DFT results

## Ge2C3 (R3m), at 8 GPa
rVV10 results
density of states within about 0.2 eV of the Fermi level: 0.157 states/eV per atom

## TiYAl2O6 (P4/mmm)
GGA-PBE results
density of states within about 0.2 eV of the Fermi level: 0.252 states/eV per atom
spin polarisation near the Fermi level: 99.91 %
largest spin moment on one atom: 0.967 μB

## Sc2PCl (Fmmm)
LDA results
density of states within about 0.2 eV of the Fermi level: 0.621 states/eV per atom

## Pb2SbNbO6 (Pmm2)
GGA-PBEsol results
density of states within about 0.2 eV of the Fermi level: 0.212 states/eV per atom

## HfNbO4 (P-4m2), pressurized to 20 GPa
GGA-PBEsol results
density of states within about 0.2 eV of the Fermi level: 0.656 states/eV per atom

## δ′-niobium nitride (P6_3/mmc), +1% strain applied along the [0001] axis
GGA-PBE results
density of states within about 0.2 eV of the Fermi level: 0.201 states/eV per atom
mean Fermi velocity: 4.314 10⁵ m/s
energy relative to the unstrained cell: 1.749 meV/atom
uniaxial stress, positive in tension: 5.427 GPa

## perovskite-type Mn4C (Pm-3m), -3% biaxial strain in the (111) plane
GGA-PBE results
remark: doubtful
density of states within about 0.2 eV of the Fermi level: 0.796 states/eV per atom
spin polarisation near the Fermi level: 46.42 %
largest spin moment on one atom: 3.135 μB
energy relative to the unstrained cell: 26.17 meV/atom
mean in-plane stress, positive in tension: -13.76 GPa

## MnPtPdNi (Pmmm), [001], [100] shear strain component = +5.4%
PW91 results
density of states within about 0.2 eV of the Fermi level: 0.898 states/eV per atom
mean Fermi velocity: 3.391 10⁵ m/s
spin polarisation near the Fermi level: -20.28 %
largest spin moment on one atom: 3.855 μB
energy relative to the unstrained cell: 13.97 meV/atom
shear stress: 5.906 GPa

## Hg3Al (I4/mmm)
GGA-PBE results
density of states within about 0.2 eV of the Fermi level: 0.348 states/eV per atom
mean Fermi velocity: 11.70 10⁵ m/s

## tungsten disilicide (WSi2) (P6/mmm)
GGA-PBE results
density of states within about 0.2 eV of the Fermi level: 0.416 states/eV per atom
mean Fermi velocity: 8.152 10⁵ m/s
energy relative to the P6222 structure: 604.4 meV/atom

## hcp iridium (P6_3/mmc), pressurized to 5 GPa
WC results
density of states within about 0.2 eV of the Fermi level: 1.153 states/eV per atom

## HfTa3Si4 (Pmmm), at 5 GPa
r²SCAN results
density of states within about 0.2 eV of the Fermi level: 0.367 states/eV per atom

## CoNiRu (Imm2)
GGA-PBE results
density of states within about 0.2 eV of the Fermi level: 1.229 states/eV per atom
mean Fermi velocity: 2.540 10⁵ m/s

## MnCoB4 (Pmm2), +2.4% biaxial strain in (001), no Poisson relaxation
revPBE results
density of states within about 0.2 eV of the Fermi level: 0.270 states/eV per atom

## BaCu3Ga4 (P4/mmm)
WC results
density of states within about 0.2 eV of the Fermi level: 0.451 states/eV per atom

## HfWTe2Se2, sheet
revPBE results
density of states within about 0.2 eV of the Fermi level: 0.618 states/eV per atom